With DFT (r2SCAN), we obtain for Zr6FeS2 (space group P-62m) a density of electronic states g(E) within roughly 0.4 eV on either side of the Fermi level of 0.751 states/eV per atom.

With PBE+rVV10L, we obtain for triclinic Ru₁₅CoGe₈Si₈ (space group #1) a highest spin moment of any atom of 0.793 μ_B.

With HSE06@PBE, we obtain for the (11-20) surface of In2AlP2As (space group P3m1) (8.3 Å film) a computed energy gap of 2.01 eV.

With DFT-PBEsol, we obtain for the (11-20) surface of In2Ga2AlP5 (space group R3m) (7.9 Å film) an ionization potential (IP) of 5.39 eV.

With DFT (r2SCAN), we obtain for the (010) surface of Si5C2Ge3 (space group Cm) (3.5 Å film) an electron affinity of 4.41 eV.

Calculations on a neutral S-on-Sn antisite (SSn) in trigonal SnNbS₂Se₂ (space group #156) (24-atom cell, from the pure elements) with PBE+D3(BJ) yield an E_f of 1.98 eV.

With HSE06@PBE, we obtain for tetragonal ZrHfLaNaO₆ (space group #82) a computed energy gap of 5.85 eV.

With DFT (r2SCAN), we obtain for monoclinic ZnMg₂O₃ (space group #10) a computed max. energy gap near E_F of 3.405 eV and a computed energy gap between occupied and unoccupied states of 3.405 eV.

With DFT-PBEsol, we obtain for the (101) face of CuAl2-type CrSb₂ (space group #140) (10.6 Å film) a mean nearest-neighbor separation of 2.706 Å, a film thickness t from the outermost nuclear positions of 9.113 Å and a shortest interatomic distance d_min of 2.665 Å.

Calculations on the (010) face of monoclinic CrLi₂O₃ (space group #9) (12.7 Å film) with DFT (LDA) (remark: doubtful: it includes the strain energy of another functional's geometry) yield an E_surf of 1.52 J m⁻².

Calculations on rhombohedral Sb₂SSeTe (space group #160) with HSE06@PBE yield a computed direct band gap of 0.663 eV.

With DFT-PBE, we obtain for the (100) face of tetragonal Be₂CaGe₂ (space group #129) (8.1 Å film) a density of electronic states g(E) within roughly 0.2 eV on either side of the Fermi level of 0.253 states/eV per atom.

With DFT-PBE, we obtain for the (11-20) surface of Li4SSe (space group R-3m) (4.2 Å film) an ionization potential (IP) of 5.17 eV.

With DFT (LDA), we obtain for monoclinic ordered GeSe₀.₂₅S₀.₇₅ (space group #6) (remark: doubtful: it includes the strain energy of another functional's geometry) a mixing enthalpy with respect to Pnma GeSe and Pnma GeS of 5.590 meV/atom.

Calculations on the (100) face of monoclinic ordered CoGe₀.₅Si₀.₅ (space group #4) (13.6 Å film) with DFT (LDA) yield a workfunction of 4.81 eV.

With WC, we obtain for the (001) face of tetragonal LuNaO₂ (space group #141) (10.1 Å film) an electron affinity of 1.38 eV.